Q: What does r²SCAN give for a neutral N vacancy (site 2 of 2) in In6N2P3Sb (Pm) (24-atom cell, from the pure elements)?
A: The E_f is 0.8 eV.

Q: What does HSE give for AuCuZn2(100) surface (Pmmn, No. 59) (8.8-Å-thick slab)?
A: The vacuum work function is 4.7 eV.

Task: estimate the rev-vdW-DF2 result for a neutral Pt vacancy in Mg4YPt2 (P42/mnm) (28-atom cell).
Answer: average DOS within approximately ±0.4 eV of the Fermi level 0.519 states/eV per atom

Task: estimate the EAM (force field) result for Ag2Pt3 (R-3m, No. 166).
Answer: B0 189 GPa

Q: What does GAM give for AlCoNb (Amm2, No. 38)?
A: The average DOS within approximately ±0.4 eV of the Fermi level is 0.998 states/eV per atom.

Task: estimate the r²SCAN result for C incorporated on the N sublattice in Hf5N2Zr2 (C2/m, No. 12) (1 of 8 replaced).
Answer: average DOS within approximately ±0.4 eV of the Fermi level 0.808 states/eV per atom

Task: estimate the HSE result for CaGeO5Zr (P-1, No. 2).
Answer: calculated largest energy gap near the Fermi level 5.675 eV and calculated E_LUMO − E_HOMO 5.675 eV

Task: estimate the r²SCAN result for Co5Ni2Rh(100) surface (Pmmn, No. 59) (10.1-Å-thick slab).
Answer: net magnetic moment μ 1.5 μB per atom

Task: estimate the v2-sregTM result for V2W(10-10) surface (P-3m1, No. 164) (11.0-Å-thick slab).
Answer: average DOS within approximately ±0.2 eV of the Fermi level 1.270 states/eV per atom

Task: estimate the HSE result for GeHfSe(100) surface (P4/nmm, No. 129) (7.4-Å-thick slab).
Answer: electron affinity (EA) 4.4 eV

Task: estimate the r2SCAN+SOC result for Cd incorporated on the Cu sublattice (site 1 of 3) in Cu5Pt3 (Cmmm, No. 65) (1 of 20 replaced).
Answer: average DOS within approximately ±0.4 eV of the Fermi level 0.609 states/eV per atom

Task: estimate the HSE result for the (100) surface of CaTl2Br4 (C2/m) (12.2 Å film).
Answer: mean nearest-neighbour distance 2.985 Å, distance between the top and bottom atomic planes of the slab 10.36 Å and shortest nearest-neighbor distance 2.871 Å

Q: What does HSE give for AsCaCu4Sb (Cmmm, No. 65)?
A: The average DOS within approximately ±0.4 eV of the Fermi level is 0.136 states/eV per atom.

Q: What does r²SCAN give for the (100) surface of Hf5NbIn2 (I4/mmm) (8.7 Å film)?
A: The vacuum work function is 4.1 eV.

Q: What does HSE give for a neutral Ca vacancy (5-fold site) in Ca3NbN3 (Cmcm) (28-atom cell)?
A: The calculated E_LUMO − E_HOMO is 0.000 eV and the largest atomic spin magnetic moment is 0.000 μB.

Task: estimate the MS0 result for Ga incorporated on the Au sublattice in AlAu (Pnma, No. 62) (12.5% Ga substitution) (remark: doubtful: the cells may differ in a second way, such as a distortion that only some of them made, so their differences needn't come from the stated change).
Answer: average DOS within approximately ±0.4 eV of the Fermi level 0.243 states/eV per atom